- PbSiGe2 in P3m1, (0001) biaxial strain, ε = +0.8%: r2SCAN density of states within about 0.4 eV of the Fermi level 0.138 states/eV per atom
- Mn5Si3-type pentatantalum trisilicide, (0001) biaxial strain, ε = +1%: PBE density of states within about 0.4 eV of the Fermi level 0.650 states/eV per atom, energy relative to the unstrained cell 4.579 meV/atom, mean in-plane stress, positive in tension 4.458 GPa
- Al3Pd5 in Pbam, (010) biaxial strain, ε = +3%: PBE density of states within about 0.4 eV of the Fermi level 0.354 states/eV per atom
- MoNbS4 in P-3m1, (0001) biaxial strain, ε = +1.6%: optB88-vdW (remark: doubtful: the average over energy may be far from the value at the Fermi level itself, and can even change the other way) density of states within about 0.4 eV of the Fermi level 0.365 states/eV per atom